Calculated properties

CdBeHg2Te4 in I-42m
functional: r2SCAN meta-GGA
harmonic mean of the directional hole effective masses: 0.145 m_0
VRH shear modulus G: 18.26 GPa
Hill Young's modulus EH: 48.19 GPa
c11: 61.04 GPa
c12: 37.12 GPa
c13: 36.76 GPa

tetragonal Zn4PtMg5 in P4/mmm, no. 123
functional: DFT (PBEsol)
remark: doubtful
mean density of states in a window of roughly ±0.4 eV centred on EF: 0.271 states/eV per atom

Mn3WFe2B4 in Amm2
functional: DFT (PBEsol)
formation energy: -0.4 eV/atom

monoclinic TiFe2O5 in C2/c, no. 15, Co on the Fe site, 1/8 substitution
functional: r2SCAN meta-GGA
total magnetic moment per cell: 1 μ_B
maximum atom-resolved spin moment: 3.837 μ_B

tetragonal Zn5ScMg4 in P4/mmm, no. 123, (110) facet, 9.2 Å thin film
functional: HISS
computed energy gap: 0.0 eV

Au5GaSn4 in P1
functional: r²SCAN-L
mean density of states in a window of roughly ±0.4 eV centred on EF: 0.405 states/eV per atom

monoclinic Cu6Pt2Mn in C2/m, no. 12, (100) facet, 10.5 Å thin film
functional: DFT (PBEsol)
remark: not the ground state
magnetization M: 0.4 Bohr magnetons per atom

cubic Zn4RhSc in F-43m, no. 216
functional: HSE06 hybrid DFT
computed widest DOS gap near the Fermi level EF: 0.564 eV
computed energy separation between the highest filled and lowest empty states: 0.564 eV

Hf3S3Se2Te in Cm
functional: rev-vdW-DF2
mean density of states in a window of roughly ±0.2 eV centred on EF: 0.126 states/eV per atom

orthorhombic Sc2SiSe in Cmcm, no. 63, (001) facet, 5.6 Å thin film
functional: r2SCAN meta-GGA
average nearest-neighbor distance ⟨dNN⟩: 2.608 Å
slab thickness d between the centres of the outermost atoms: 3.953 Å
shortest interatomic distance d_min: 2.438 Å

cubic K2GeF6
functional: HISS
computed minimum direct energy gap: 9.999 eV

tetragonal Al4CuRu in P4/nbm, no. 125, (101) facet, 11.7 Å thin film
functional: HSE06 hybrid DFT
work function: 4.7 eV

cubic Pb3ScBa4O12 in Im-3m, no. 229
functional: r2SCAN meta-GGA
length of lattice vector a: 8.529 Å

Mg6RhAg in C2/m
functional: DFT (PBEsol)
mean density of states in a window of roughly ±0.4 eV centred on EF: 0.341 states/eV per atom

rhombohedral AcNaPo2 in R-3m, no. 166
functional: DFT (PBEsol)
computed minimum direct energy gap: 1.617 eV

rhombohedral Pd3Mo in R-3m, no. 166
functional: PET-MAD-S 1.6 (machine-learned potential)
mean atomic volume: 15 Å3/atom

trigonal silver fulminate (AgNCO), Gd on the Ag site, 8.33% Gd-doped
functional: DFT (PBEsol)
total magnetic moment per cell: 7 μ_B
maximum atom-resolved spin moment: 6.776 μ_B

tetragonal NiHf4Si in P4/mcc, no. 124, neutral Si-on-Ni antisite, 24 atoms per supercell
functional: DFT (PBEsol)
mean density of states in a window of roughly ±0.4 eV centred on EF: 0.862 states/eV per atom

monoclinic SnCdGe2O6 in C2/c, no. 15, (010) facet, 10.0 Å thin film
functional: DFT (PBEsol)
average nearest-neighbor distance ⟨dNN⟩: 1.840 Å
slab thickness d between the centres of the outermost atoms: 9.494 Å
shortest interatomic distance d_min: 1.721 Å

VPtS2Se2 in C2/m, sheet, 2 layers
functional: HSE06+D3(BJ)
remark: doubtful: this k-mesh is coarse for a metal
work function: 5.8 eV

chalcopyrite CdGeAs2 in I-42d, Mo substituting for Cd, 1 in 8
functional: HSE06 hybrid DFT
computed widest DOS gap near the Fermi level EF: 0.388 eV
computed energy separation between the highest filled and lowest empty states: 0.388 eV
lab value: undoped CdGeAs2 (chalcopyrite, I-42d): band gap 0.53 eV (298 K)

rhombohedral Sn2Se3 in R-3c, no. 167
functional: r2SCAN meta-GGA
formation energy: -0.3 eV/atom

Rb2IrO2F4 in C2/m, Se substituting for O, 1 in 8
functional: HSE06 hybrid DFT
computed energy separation between the highest filled and lowest empty states: 1.372 eV
total magnetic moment per cell: 4 μ_B
maximum atom-resolved spin moment: 0.684 μ_B

hexagonal NiCo in P-6m2, no. 187, (11-20) facet, 6.1 Å thin film
functional: BEEF-vdW
work function: 4.6 eV